r2SCAN run on AlTi2C (P63/mmc), silicon substituting for aluminum (SiAl) (remark: not checked against measurements) finished: solution energy (against bulk Si and bulk Al) = -0.25 eV
HSE06 on r2SCAN geometries run on amorphous InGaZnO4, In atom (neighbours O at 2.09, 2.11, 2.12, 2.13 and 2.15 Å; nearest metal Ga at 2.93 Å; 2.5 Å from the defect) at an O vacancy (charge +1; the missing O was bonded to 1 In, 1 Ga and 2 Zn; nearest metals Ga at 1.9 Å, Zn at 2.0 Å, In at 2.5 Å, Zn at 2.6 Å and Zn at 3.3 Å) (remark: a learned potential made the glass; it may ionize in a larger cell; this form is never the stable one in HSE06) finished: net s spin on the atom (in its PAW sphere) = 0.008 electrons, net p spin on the atom (in its PAW sphere) = 0.004 electrons, net d spin on the atom (in its PAW sphere) = 0.002 electrons
rev-vdW-DF2 run on SiICH3 adsorbed on Si-terminated Mo5Si3(110) (remark: this method missed its lab check) finished: formation energy (against CH4(g), SiH4(g), HI(g) and H2(g)) = -1.75 eV
HSE06 on r2SCAN geometries run on amorphous In-Ga-Zn-O (In:Ga:Zn = 3:2:1), O atom (bonded to 3 In and 1 Zn at 2.06 to 2.27 Å), defect-free, quenched sample 2 (remark: such values missed their lab check; a learned potential made the glass) finished: quadrupole coupling C_Q of ¹⁷O = 2.75 MHz
optB88-vdW//r2SCAN+rVV10 run on TiN(111) covered by a complete O layer continuing the N sublattice, with H on one third of the O atoms, HfCl4 adsorbed on a full inhibitor layer of trimethoxy(propyl)silane (bound by Si(nPr)(OMe)3 + H* → SiC5H13O2* + CH4O; 1.8 per nm²), 1.62 nm² cell (remark: not checked against measurements) finished: molecular adsorption energy (negative if bound) = -0.76 eV
ωB97M-V//ωB97X-D3(BJ) run on gaseous ReCl, name: rhenium monochloride (remark: a ground state's spin is unsure) finished: ground-state spin multiplicity = 5
HSE06+rVV10 on r2SCAN+rVV10 geometries run on single chromium adatom on suspended monolayer InSe without defects (remark: the same calculation in r2SCAN+rVV10 missed its lab check) finished: binding energy (at its deepest site, against the free atom, positive if bound) = 1.42 eV
r2SCAN+rVV10 run on H-covered Si(001)-2×1, reaction GaCl3(g) + H* → GaCl2* + HCl(g) (exchange with a surface group; the two bonds swap partners) at a surface Si atom, 2.36 nm² cell finished: Ga-Si distance at the transition state (a bond that the reaction forms) = 2.49 Å, Cl-H distance at the transition state (a bond that the reaction forms) = 1.61 Å, Si-H distance at the transition state (a bond that the reaction breaks) = 1.90 Å, Ga-Cl distance at the transition state (a bond that the reaction breaks) = 2.40 Å, lower bound on the transition state's imaginary frequency = 845 cm-1